Computed values

crystal	case	functional	defect formation enthalpy ΔH$_f$ [eV]
Cu3Au-type MnPt$_3$	neutral Va$_\text{Mn}$, 32-atom supercell, Mn-rich conditions	PET-OMat-S (machine-learned potential)	2.08